DFT results

compound, space group, case, theory, remark, work function [eV]
Mg3RhGa2, "Immm, orthorhombic", "(001) surface plane, 7.7 Å film", HSE06, -, 3.65
MgYNi2Ga2, "P-3m1, trigonal", "(11-20) surface plane, 4.2 Å film", PBEsol, -, 3.90
LaRh2Si2N, "I4/mmm, tetragonal", "(100) surface plane, 6.0 Å film", r2SCAN, -, 3.88
SrPd2InSn, -, "(100) film, about 9 Å thick (on the ordered crystal's own axes)", HSE06, -, 3.76
BaZn2InSn, -, "(100) film, about 9 Å thick (on the ordered crystal's own axes), with Ag for the outermost In", SOGGA, -, 3.27
Nb2Ti3C5, "C2/m, monoclinic", "(100) surface plane, 8.9 Å film", PBEsol, -, 3.90
Rb2Ni3S4, "Fmmm, orthorhombic", "(110) surface plane, 7.5 Å film", PBEsol, doubtful, 3.98
Ta2Nb2Ru, I4/mmm, "(101) surface, 9.4 Å film", AM05, -, 2.91
ScAu2AgGa2, "P-3m1, trigonal", "(11-20) surface plane, 8.9 Å film", SOGGA, -, 4.36
MnP-type RhSb, -, "(001) surface plane, 6.3 Å film", r2SCAN, doubtful, 4.66
Y3Al, "Pm-3m, cubic", "(311) surface plane, 8.5 Å film", optPBE-vdW, -, 3.35
AuAsTe, C2/m, "(100) surface, 5.9 Å film", r²SCAN+rVV10, -, 4.44
YPt2In, -, "(010) slab, about 9 Å thick (on the ordered crystal's own axes), with Ga for the outermost In", PBEsol, -, 4.13
CoCuAl, "P21/m, monoclinic", "(100) surface plane, 15.4 Å film", LDA, -, 4.38
TiIrZnGa, F-43m, "(110) surface, 8.6 Å film", WC, -, 4.49
HfVGa, -, "(100) slab, about 9 Å thick (on the ordered crystal's own axes), with In for the outermost Ga", optB86b-vdW, -, 4.23